Simulation summary

trigonal CaMg2Ni3H9 (space group P-3m1, trigonal)
functional: MACE-MPA-0 (machine-learned potential)
enthalpy of formation: -0.32 eV per atom

monoclinic AlB3N4 (space group Pm, monoclinic)
functional: DFT-PBEsol
unit-cell parameter a: 4.442 Å
b: 2.625 Å
c-axis lattice parameter: 5.194 Å
density: 3.186 g/cm3
average nearest-neighbor distance ⟨d_NN⟩: 1.541 Å
average distance between Al and its 4 nearest neighbours: 1.856 Å

hexagonal WMoS4 (space group P-6m2, hexagonal), Sb(W) center, 1/4 substitution
functional: GFN1-xTB (tight binding)
remark: doubtful: it relaxed to a cell whose proportions differ from the given one's by over 8%
theoretical gap between the highest occupied and lowest unoccupied levels: 0.000 eV

TaRhTe4, 2D slab
functional: DFT-PBE
workfunction: 4.48 eV